First-principles data

## KNaAl2Si2 (P4mm)
DFT-r2SCAN results
E_form: -0.1 eV per atom